Computed values

With DFT-HSE06, we obtain for cadmium dolomite (Mg0.5Cd0.5CO3) (-3% strain applied along the [11-20] axis) a calculated band gap of 5.7 eV.
With HSE06+D3(BJ), we obtain for monoclinic C2Br3N in P2_1/c (1.5 GPa) a calculated band gap of 4.4 eV.